Simulation summary

We ran r2SCAN + T-matrix and Boltzmann transport on P on the Mg site in periclase (magnesia) (charge state +1, free-carrier scattering neglected) (remark: this method missed its lab check on dopants that give free carriers; the defect's scattering is probably a little low) and found that its lattice thermal conductivity κ_L (300 K, 1e17 defects/cm³) is 53.8 W/m-K, its lattice thermal conductivity κ_L (300 K, 1e18 defects/cm³) is 53.5 W/m-K, its κ_L at 300 K with 1 × 10¹⁹ defects/cm³ is 51.5 W/m-K, its phonon thermal conductivity at 300 K and a defect density of 1 × 10²⁰ cm⁻³ is 39.7 W/m-K and its lattice thermal conductivity at 300 K for a defect concentration of 1 × 10²¹ cm⁻³ is 20.6 W/m-K.
We ran HSE06 (partly with r2SCAN force constants) + T-matrix and Boltzmann transport on an interstitial Cu atom in carbon [Fd-3m, cubic] (charge +1, defect conc. 1E20 cm-3, w/o free-carrier scattering) (remark: the same calculation in r2SCAN missed its lab check on dopants that give free carriers; may not be converged in the phonon mesh; from a small supercell, whose images affect the defect strongly) and found that its κ_lat at 300 K with defect-induced IFC changes alone (defect mass set to zero) is 392 W/m-K.
We ran PBEsol (partly with r2SCAN force constants) + T-matrix and Boltzmann transport on Ru on the Al site in alpha-aluminum oxide (charge -1, defect conc. 1E20 cm-3, w/o free-carrier scattering) (remark: the same calculation in r2SCAN missed its lab check on dopants that give free carriers; the defect's scattering is probably a little low) and found that its κ_L (⊥ c, 300 K) is 27.4 W/m-K and its c-axis lattice thermal conductivity κ_L at 300 K is 27.2 W/m-K.
When an interstitial Au atom in β-silicon carbide (charge state +1, free-carrier scattering neglected) is calculated with PBEsol (partly with r2SCAN force constants) + T-matrix and Boltzmann transport (remark: the same calculation in r2SCAN missed its lab check on dopants that give free carriers; the defect's scattering is probably a little low; rough, as it's largely extrapolated to long waves; from a small supercell, whose images affect the defect strongly), the lattice thermal conductivity at 300 K for a defect concentration of 1 × 10²¹ cm⁻³ is 28.7 W/m-K.
We ran r2SCAN + T-matrix and Boltzmann transport on Ge on the In site in indium gallium zinc oxide [R3m, rhombohedral] (ordered structure, charge state +1, phonon-carrier scattering neglected, defect concentration 1×10²⁰ cm⁻³, directionally averaged) (remark: this method missed its lab check on dopants that give free carriers; the real, disordered material conducts heat much less well) and found that its lattice thermal conductivity at 300 K with defect scattering from the mass difference only is 24.1 W/m-K.
When O on the N site in wurtzite aluminum nitride (orientationally averaged, 1×10²⁰ cm⁻³ defects in the -1 charge state, O displaced from the lattice site on relaxation, without phonon–carrier scattering) is calculated with PBEsol (partly with r2SCAN force constants) + T-matrix and Boltzmann transport (remark: the same calculation in r2SCAN missed its lab check on dopants that give free carriers), the lattice thermal conductivity at 300 K with defect scattering from the mass difference only is 312 W/m-K.
We ran r2SCAN + T-matrix and Boltzmann transport on Be on the Ge site in zinc-blende Ge0.5Si0.5 [F-43m, cubic] (ordered model, q = -2, n_def = 1×10²⁰ cm⁻³, without phonon-carrier scattering) (remark: this method missed its lab check on dopants that give free carriers; the real, disordered material conducts heat much less well) and found that its lattice thermal conductivity at 300 K with defect scattering from the mass difference only is 83.0 W/m-K and its lattice thermal conductivity at 300 K with defect scattering from force-constant changes only is 103 W/m-K.
When Ge on the Ga site in beta-gallium(III) oxide [C2/m, monoclinic] (1 × 10²⁰ defects per cm³ on tetrahedral gallium sites, each of charge +1, excluding scattering by free electrons and holes, mean over crystal directions) is calculated with PBEsol (partly with r2SCAN force constants) + T-matrix and Boltzmann transport (remark: the same calculation in r2SCAN missed its lab check on dopants that give free carriers; the defect's scattering is probably a little low), the lattice thermal conductivity at 300 K with defect scattering from force-constant changes only is 16.5 W/m-K.